First-principles data

According to r2SCAN, TiNaSi<sub>2</sub>O<sub>6</sub> pyroxene (C2/c, no. 15) has a shear modulus μ of 62 GPa and a Young's modulus E of 156 GPa.

At the HSE06 level, IrCr<sub>2</sub>Cu<sub>3</sub>O<sub>6</sub> (C2/m, no. 12) shows a theoretical minimum direct band gap of 3.19 eV.

According to r2SCAN, Al<sub>4</sub>ZnMgO<sub>8</sub> (Pmma, no. 51) has a bulk modulus B<sub>0</sub> of 206 GPa.

According to r2SCAN, Ca<sub>2</sub>BaN<sub>2</sub> (P-3m1, no. 164) has a density of 4.07 g cm⁻³, a signed distance to the hull of all other phases (positive above) of 80 meV/atom and a cohesive energy of the solid of 3.92 eV atom⁻¹.